When zirconia [P21/c, #14] (baddeleyite structure, a < b < c, β = 99°, (110)[001] shear, all other stress components relaxed) is calculated with r²SCAN (remark: this method missed its lab check), the theoretical shear strength normalised by the shear modulus is 0.121.